First-principles data

GGA-PBEsol predicts that CaTl2SiSe4 (I-42m) has a hole eff. mass (directional harmonic avg.) of 0.464 m0, an elastic stiffness coefficient c11 of 45.34 GPa, an elastic stiffness coefficient c12 of 14.00 GPa, an elastic stiffness coefficient c13 of 20.44 GPa and an elastic stiffness coefficient c33 of 69.00 GPa.

LDA gives triclinic AuN2Te (P-1) a hole eff. mass (directional harmonic avg.) of 1.648 m0.

HSE06 gives YAgSe2 (P2/m) (remark: doubtful) a hole eff. mass (directional harmonic avg.) of 0.655 m0.

MS0 predicts that tetragonal CuInSiTe4 (I-4) has a hole eff. mass (directional harmonic avg.) of 0.262 m0.

GGA-PBEsol gives RbTaOIBr3 (P1) a hole eff. mass (directional harmonic avg.) of 1.075 m0.

EV93 gives monoclinic Cd2GeO4 (C2/m) a hole eff. mass (directional harmonic avg.) of 1.573 m0.

GGA-PBEsol predicts that monoclinic Rb2TlInO4 (P2/m) (remark: doubtful) has a hole eff. mass (directional harmonic avg.) of 1.187 m0.

TASK predicts that tetragonal Ti3Pt3Ge2Sn (I-4m2) has a hole eff. mass (directional harmonic avg.) of 0.583 m0.